r2SCAN+rVV10 run on monoclinic LaTaO₄ (001), 11.5 Å thick film (remark: doubtful: it includes the strain energy of another functional's geometry) finished: surface energy γ = 1.20 J/m²
r2SCAN+SOC run on trigonal MgRh₃In₂ (101̄0) [P3̄m1], 7.7 Å thick film finished: surface energy γ = 1.91 J/m²